Simulation summary

* HfO2:Nd (Pca2₁, 18.8% cation-site substitution, 4.69% of O sites vacant for charge balance), stress-free, one quasi-random Hf26Nd6O61 cell, single domain, axis 1 the long one and 3 along the polarization as counted from fluorite: r2SCAN meta-GGA (remark: not checked against measurements; the polar phase is strongly distorted) C11 338 GPa, C22 360 GPa, C33 360 GPa, C23 131 GPa, C13 113 GPa, C12 128 GPa
* hexafluoroacetylacetone (enol) adsorbed on amorphous SiO2 with 4.1 F per nm², coverage 0.69 per nm², intact: r2SCAN+rVV10 (remark: not checked against measurements; one small patch, and a learned potential made the glass; the surface is metastable, as it has a lower form) E_ads (negative for stable adsorption) -0.88 eV
* H interstitial defect in the vicinity of the monoclinic HfO2(001)/a-SiO2 interface, 0.9 Å into the amorphous SiO2 from interface 1, bonded to 1 O at charge +1, bonded to 1 Si at charge -1, Fermi level at the VBM of monoclinic HfO2, against H2 molecules: HSE06 hybrid DFT (remark: one site in one model; the H stays a proton, with its electrons on the stack's own atoms; not checked against measurements) defect formation energy E_f for q = 0 2.23 eV
* cubic GaAs (space group #216), (111) intrinsic stacking fault: HSE06 on r2SCAN geometries planar fault energy 45.5 mJ/m²
* amorphous 1:1:2 indium-gallium-zinc oxide, In atom (bonded to 5 O at 2.09 to 2.21 Å), defect-free, quenched sample 6: r2SCAN with semicore states (remark: such values missed their lab check, which had only other elements; a learned potential made the glass) QCC C_Q for In-115 239 MHz
* amorphous-phase InGaZnO4, O atom (bonded to 1 In, 2 Ga and 1 Zn; 2.65 Å from the defect) at an O vacancy holding two H (charge +2; as one H on metal and a hydroxyl; the missing O was bonded to 3 In and 1 Zn; nearest metals Zn at 1.7 Å, In at 2.2 Å, In at 2.3 Å, In at 2.5 Å and Zn at 3.0 Å): r2SCAN meta-GGA (remark: such values missed their lab check; a learned potential made the glass) C_Q(¹⁷O) 1.33 MHz, EFG asymmetry parameter η 0.41
* SrPtGe3 (space group I4mm), r2SCAN structure: r2SCAN + SOC + Boltzmann transport with a constant mean free path (remark: the same calculation in r2SCAN missed its lab check) initial slope dρ_H/dB of the ordinary Hall resistivity for B ∥ a at 295 K (negative if electron-like) 0.242 ×10⁻¹⁰ m³/C, ordinary Hall coefficient R_0 in the low-field limit (T = 295 K, H ∥ c, negative for electrons) 3.62 ×10⁻¹⁰ m³/C, 295 K ordinary Hall coeff. (low field, avg. over directions, − for electrons, + for holes) 1.37 ×10⁻¹⁰ m³/C
* cubic RuAl (space group #221), vanadium replacing aluminum at the fault corresponding to the peak of the [001](110) GSFE curve: r2SCAN meta-GGA (remark: not checked against measurements; the reference site may not be converged; this method probably overstates the magnetism; the straight path's top, though a path that relaxes sideways is lower) segregation energy at the site closest to the fault plane (negative = bound) 0.622 eV, segregation energy at the lowest-energy site near the fault (negative = bound) 0.001 eV
* (113) twin boundary in C54 TiSi2 decorated with N interstitials, 1.4 solute atoms per nm², with a the shortest axis and c the longest: LAK + Landauer transport (remark: the same calculation in r2SCAN missed its lab check on pure metals' clean boundaries; may not be converged) excess specific resistance relative to the clean boundary 0.2 fΩ m², area-normalized resistance 1.86 fΩ m², electron reflection coefficient R (mean) 52.9 %, Landauer conductance per unit area 0.2845 ×10¹⁵ S/m²
* gas-phase reaction GeMe3(NEtMe) → GeMe3(NHMe) + C2H4: transition-state theory on ωB97M-V//PBE0-D3(BJ) (remark: not checked against measurements) base-10 logarithm of the high-pressure limiting rate constant (in s⁻¹) at 200 °C -15.5, base-10 logarithm of the high-pressure limiting rate constant (in s⁻¹) at 300 °C -10.5, base-10 logarithm of the high-pressure limiting rate constant (in s⁻¹) at 400 °C -6.9
* Te adatom on free-standing monolayer GaTe: r2SCAN+rVV10 (remark: not checked against measurements) binding energy of the free neutral atom to the sheet (positive if bound) 1.14 eV
* dissociation of adsorbed CH2C into CHC* and H* on Si-terminated t-WSi2(112) (tetragonal): r2SCAN+rVV10//rev-vdW-DF2 (remark: not checked against measurements; the surface itself rearranges) energy of reaction with all species adsorbed separately -0.32 eV
* amorphous Si3N4 with 4.3 NH2 and 4.3 NH per 100 Å² of surface, HfCl4 adsorbed on a full inhibitor layer of methanesulfonic acid (bound by MeSO3H + NH2* → CH3SO3* + NH3; 3.4 per nm²), less one molecule per cell,, 1.16 nm² cell: transition-state theory on optB88-vdW//r2SCAN+rVV10 (remark: not checked against measurements; a better pose may have been missed; one patch of a glass that a learned potential made; the slab has a lower form; with estimated vibrations) Arrhenius desorption activation energy of the intact molecule at 250 °C 1.28 eV, lg(k_des/s⁻¹), molecular desorption, T = 150 °C 2.9, lg(k_des/s⁻¹), molecular desorption, T = 250 °C 5.8, lg(k_des/s⁻¹), molecular desorption, T = 350 °C 7.8
* dissociation of adsorbed cyclo[C(CH(CH3)2)CH2CH2CH(CH3)CH2CH2] into cyclo[C(CH(CH3)2)CH2CH2CH(CH3)CH2CH]* and H* on Ru(10-15): harmonic transition-state theory on optB88-vdW//rev-vdW-DF2 (remark: the same calculation in rev-vdW-DF2 missed its lab check on barriers) lg(k_fwd/s⁻¹) at 200 °C 12.4, lg(k_fwd/s⁻¹) at 300 °C 12.5, lg(k_fwd/s⁻¹) at 400 °C 12.6, common logarithm of the rate constant of the back reaction in s⁻¹ per site, at 300 °C and unit coverages 5.1
* HfO2 in the tetragonal P42/nmc structure with Ca replacing 3.12% of the cations, charge-balanced by vacancies on 1.56% of the O sites, clamped to the polar phase's (001) plane at -3% biaxial strain, in its own lowest orientation, one quasi-random Hf31CaO63 cell: DFT-LDA (remark: not checked against measurements) smallest pseudocubic lattice constant 4.831 Å, intermediate pseudocubic lattice parameter 5.030 Å, length of the longest pseudocubic cell edge 5.145 Å
* (010)-oriented YF3 surface, ligand transfer F* + BCl3 → Cl* + BFCl2, which hands Cl to a top Y atom (originally bonded to 8 F), 1.66 nm² cell: transition-state theory on ωB97M-V//r2SCAN+rVV10 (remark: r2SCAN+rVV10 missed its lab check on barriers; a lower path may exist; the products lie above the transition state; the saddle may be that of another motion) log10 of the rate constant (s⁻¹) from the adsorbed state at 150 °C 9.0, log10 of the rate constant (s⁻¹) from the adsorbed state at 250 °C 9.7, log10 of the rate constant (s⁻¹) from the adsorbed state at 350 °C 10.1
* amorphous 2:1:3 indium-gallium-zinc oxide, O atom (bonded to 1 In, 1 Ga and 2 Zn; 2.95 Å from the defect) at interstitial H (charge -1; as a hydroxyl; nearest metals Zn at 2.3 Å, Zn at 2.4 Å, Zn at 2.5 Å, In at 2.5 Å and Zn at 2.7 Å): LAK on r2SCAN geometries (remark: such values missed their lab check; a learned potential made the glass; it may ionize in a larger cell; metals trap two of the electrons, and in HSE06 such forms are almost never as stable as charge +1; includes a lasting rearrangement of the glass) C_Q(¹⁷O) -1.81 MHz
* splitting of adsorbed Ta(NH3)I2 into adsorbed Ta(NH2)I2 and one hydrogen adatom on the nitrogen-terminated (10-11) plane of epsilon-phase TaN: optB88-vdW//rev-vdW-DF2 (remark: the same calculation in rev-vdW-DF2 missed its lab check; the barrier may be too low, as DFT didn't follow the whole path; the barrier may be far too high, as the path may not begin at the reactant's lowest pose) activation energy from the adsorbed reactant 1.17 eV
* interstitial H2O (molecular or as 2 OH) in a-In-Ga-Zn-O with In:Ga:Zn = 5:1:6, at a site beside a void where it rests at charge 0 as two hydroxyls, with O bonded to Zn at 2.09 Å, In at 2.27 Å, In at 2.30 Å, and O bonded to Zn at 1.96 Å, Zn at 2.05 Å, Zn at 2.23 Å, Fermi level at the conduction band minimum, against water vapour: HSE06 (relaxed in HSE06) (remark: a learned potential made the glass; not checked against measurements, and a related check on crystals missed; without dispersion; one site in one model; includes a lasting rearrangement of the glass) E^f (q = 0) -0.45 eV
* diamond-cubic Ge (space group #227), substitutional Au impurity (AuGe), net spin 1 μB at charge 0 and 0 μB at charge -1: HISS (remark: the spin is unsure; such values missed their lab check) vertical PL energy, conduction band electron captured by the defect at q = 0 0.65 eV, E_opt (vertical), electron photoionization to the conduction band from charge -1 0.84 eV, vertical photoluminescence energy for hole capture at charge -1 0.23 eV, optical ionization energy (vertical) for hole detrapping from charge 0 0.41 eV
* B-Nb2O5 (space group C2/c), interstitial Ru: HSE06 hybrid DFT (remark: a lower state may be missing; less sure for a partly filled d or f shell; the host's gap is unsure; this method missed its lab check) ε(5+/4+) − E_v 1.50 eV, E_c − ε(5+/4+) 2.67 eV, ε(4+/3+) − E_v 1.92 eV, E_c − ε(4+/3+) 2.25 eV, ε(3+/2+) − E_v 2.26 eV, E_c − ε(3+/2+) 1.91 eV
* the bcc Mo(110) / 3 atomic planes of Ta-terminated rock-salt TaN(111) / bcc Mo(110) junction, listed from the bottom up, matched at 6:5:6 surface cells, strained by up to 0.9%, each crystal's close-packed rows turned from the last one's by 19° then 19°: r2SCAN meta-GGA (remark: an idealized interface) interfacial interlayer distance at the lower Mo/TaN interface 2.40 Å, shortest Mo–N interatomic distance at the lower Mo/TaN interface 3.74 Å, shortest Mo–Ta interatomic distance at the lower Mo/TaN interface 2.59 Å
* EI fragmentation CrCl + e⁻ → Cl⁺ + Cr + 2e⁻ in the gas phase: ωB97M-V//ωB97X-D3(BJ) (remark: not checked against measurements) thermochemical reaction threshold ΔE(0 K) 16.91 eV
* gas-phase ion-pair formation e⁻ + AlMe(SH) → Al(SH)⁺ + CH3⁻ + e⁻: r2SCAN-D4//ωB97X-D3(BJ) (remark: not checked against measurements) thermochemical reaction threshold ΔE(0 K) 10.30 eV
* wet-etch step in which aqueous OH⁻ breaks the Ga-As bond of the GaAs cluster model Ga(OH)2(H2O)-AsH2, 3 further explicit waters, etchant at 1 mol/L, hydrolysis: ωB97M-V/SMD//B3LYP-D4 (remark: this method missed its lab check; the metal has fewer neighbors than in many solids, so may react far more easily than its film; the metal may hold too few waters; ωB97M-V's barriers on metals are below measured ones) ΔG‡ at 25 °C (maximum rise in G from the reactants or any prior minimum) 82.7 kJ mol⁻¹, per-bond log10 TST rate (rate in s⁻¹) for 1 M etchant at T = 25 °C -1.7
* Al3Pd2 (space group P-3m1), chlorine displaced off-center from the aluminum lattice site, 1a sublattice of Al: r2SCAN meta-GGA (remark: not checked against measurements) formation energy relative to the most stable Cl site in the extreme Pd-rich limit, where a native defect has zero formation energy 0.90 eV, formation energy relative to the most stable Cl site in the extreme Al-rich limit, where a native defect has zero formation energy 2.57 eV, defect formation energy relative to the lowest-energy Cl site, with chemical potentials halfway between their extremes 1.69 eV
* gas-phase reaction GeMe3Br → GeMe2Br + Me: a collision-limit estimate on CCSD(T)//PBE0-D3(BJ) (remark: not checked against measurements) log10 of the upper-bound first-order rate constant (s⁻¹) in the high-pressure limit at 200 °C -18.2, log10 of the upper-bound first-order rate constant (s⁻¹) in the high-pressure limit at 300 °C -11.7, log10 of the upper-bound first-order rate constant (s⁻¹) in the high-pressure limit at 400 °C -7.2
* initially bare amorphous HfO2, after replacing 10.0 O per nm² by 2 F each, 1.20 nm² cell: r2SCAN+rVV10 (remark: a rebuilt layer, which a real surface needn't reach; one patch of a glass that a learned potential made; the slab may be too thin) vacuum level offset between the modified and unmodified surfaces (modified minus unmodified), referenced to the bulk-like region of the slab 1.83 eV
* amorphous In-Ga-Zn oxide (In:Ga:Zn = 1:3:2), In atom (bonded to 5 O; 3.86 Å from the defect) at an O vacancy holding two H (charge +2; as one H on metal and a hydroxyl; the missing O was bonded to 2 Ga and 1 Zn; nearest metals Ga at 1.7 Å, Zn at 1.9 Å, Ga at 2.5 Å, Ga at 3.1 Å and In at 3.5 Å): r2SCAN meta-GGA (remark: such values missed their lab check, which had only other elements; a learned potential made the glass) QCC C_Q for In-115 391 MHz, EFG asymmetry parameter η 0.22
* formation of the [Hf(C6H4O2)(OH)3(H2O)]⁻ anion by H⁺ release from aqueous [Hf(C6H4O2)(OH)2(H2O)2], ligand, in any protonation state: catecholate: DLPNO-CCSD(T)/CBS//B3LYP-D4 plus ωB97M-V/SMD solvation with no outer waters and a literature proton hydration energy (remark: the same calculation in ωB97M-V/SMD missed its lab check; the method's mean absolute error on like measurements is 4.4 log units) acid ionization constant (pK_a) at 25 °C 6.0
* indium gallium oxide (amorphous, 1 In per 5 Ga), O atom (bonded to 1 In and 2 Ga; 3.48 Å from the defect) at an O vacancy holding two H (charge 0; as two H on metals; the missing O was bonded to 3 Ga; nearest metals Ga at 2.0 Å, Ga at 2.0 Å, Ga at 2.5 Å, Ga at 3.2 Å and Ga at 3.6 Å): HSE06 on r2SCAN geometries (remark: such values missed their lab check; a learned potential made the glass) C_Q(¹⁷O) 6.27 MHz
* breakdown of Al(C2H5)2Cl already adsorbed on Al/Co-terminated CoAl(110) into Al(C2H5)Cl* and C2H5*: optB88-vdW//rev-vdW-DF2 (remark: this method puts whole depositions too far uphill) energy of reaction with all species adsorbed separately -0.38 eV